According to r²SCAN+rVV10, Sr3SnSe4 [Pmm2] has an isochoric specific heat at 298 K of 0.278 J/(g K). According to r2SCAN, monoclinic SrAgScS₃ [P2₁/m] has an isochoric specific heat at 298 K of 0.414 J/(g K).